Cd1 Zn9 (space group Amm2) (+1.5% biaxial (001) strain at constant perpendicular cell length) was studied in PBEsol (remark: doubtful), where its strain energy equals 3.251 meV/atom.